Task: estimate the PBEsol result for LiAg<sub>2</sub>Ga in Fm-3m.
Answer: volume per atom 15.3 Å³/atom

Task: estimate the PET-OMat-S+D3(BJ) (machine-learned potential) result for Janus SnSSe in P3m1.
Answer: volume per atom 24.3 Å³/atom

Q: What does r2SCAN+D3(BJ) give for Au<sub>2</sub>SO<sub>4</sub> in Fddd?
A: The volume per atom is 16.1 Å³/atom.

Task: estimate the PBE result for Sc3CuAu2Si3 in Amm2.
Answer: volume per atom 17.0 Å³/atom

Q: What does PBE give for La<sub>2</sub>ScS<sub>3</sub> in Immm?
A: The volume per atom is 23.0 Å³/atom.

Task: estimate the PBE result for Si<sub>2</sub>CGe in P3m1.
Answer: volume per atom 15.6 Å³/atom

Q: What does PBEsol give for ordered AuAl<sub>0.5</sub>Ga<sub>1.5</sub> in Pn-3m?
A: The volume per atom is 18.4 Å³/atom.

Task: estimate the MACE-MPA-0 (machine-learned potential) result for ScZnGaO<sub>4</sub> in R3m.
Answer: volume per atom 12.1 Å³/atom